GeSeTe, sheet, using the PtSeTe cell parameters; DFT (LDA) (remark: doubtful: a control may not isolate what it is meant to, or may not be quite as described); work function Φ: 5.43 eV
VI3, sheet; r²SCAN+rVV10 (remark: doubtful); work function Φ: 5.70 eV